Computed values

compound	space group	theory	volume [Å³ per atom]
CuBiTe3 (copper bismuth telluride)	Cmc2_1	r²SCAN	32.4